GFN1-xTB (tight binding) run on trigonal WSSe (P3m1), P3m1 ordering, 33% unlike pairs (remark: doubtful: it relaxed to a cell whose proportions differ from the given one's by over 8%) finished: relative energy taking the P3m1 atomic ordering with 13% unlike-species pairs as zero = -4.858 meV atom⁻¹